* cubic Ba2BiTaO6 [Fm-3m]: r²SCAN magnetic moment 0.00 μB/atom
* TlCdHfF7 [Cmcm]: r²SCAN magnetic moment 0.00 μB/atom